PBEsol gives cubic double perovskite MnMoO$_6$Sr$_2$ a magnetic moment of 0.12 μ_B/atom.
PBE gives Ca3SbVO7 (space group I4mm) a magnetic moment of 0.14 μ_B/atom.
PBE gives Al$_3$C$_2$Fe$_2$Ru$_2$ (space group P4/mmm) a magnetic moment of 0.13 μ_B/atom.
vdW-DF-C09 predicts that RuSiV (space group P$\bar{6}$2m) has a magnetic moment of 0.23 μ_B/atom.